{"compound": "cubic InP", "space_group": "F-43m", "system": "Ta at the In position, q = +2, defect density 1×10²⁰ cm⁻³, without phonon-carrier scattering", "method": "HSE06 (partly with r2SCAN force constants) + T-matrix and Boltzmann transport", "remark": "the same calculation in r2SCAN missed its lab check on dopants that give free carriers; the defect's scattering is probably a little low; from a small supercell, whose images affect the defect strongly", "lattice thermal conductivity at 300 K (with only the defect's force-constant change) [W/(m K)]": 27.0}
{"compound": "bare Cu(111) slab", "system": "reaction HfCp(NMe2)3 → Hf(C5H5)(NMe2)2* + NMe2* (HfCp(NMe2)3 = (cyclopentadienyl)tris(dimethylamido)hafnium) at a full inhibitor layer of methanesulfonic acid (bound by MeSO3H → CH3SO3* + ½ H2; 5.4 per nm²), less one molecule per cell,, simulation cell cross-section 1.48 nm²", "method": "r2SCAN+rVV10", "remark": "not checked against measurements; an unconfirmed saddle; the inhibitors move aside, over an unknown barrier; the reference layer relaxed to a lower form", "transition-state energy (relative to the separated reactants) [eV]": 0.89, "activation barrier (from the adsorbed state) [eV]": 1.75, "shift of the transition-state energy by the inhibitor (inhibited less uninhibited surface, each at its best site) [eV]": 1.66}